DFT results

Compound  Space group  System  Theory  Remark  Isotropic ¹⁷O hyperfine coupling a [MHz]  Axial ¹⁷O hyperfine coupling b (A∥ = a + 2b) [MHz]
α-Al2O3  R-3c  interstitial N, charge +2, spin 1/2, about C1 symmetry, nucleus: O with 1 N at 1.37 Å and 3 Al at 1.97 to 2.15 Å, 1.37 Å from the atom with the most spin  r2SCAN on HSE06 geometries  a lower, rearranged state exists; in a test radical the isotropic part was over 25% off the all-electron value  -16.5  -15.0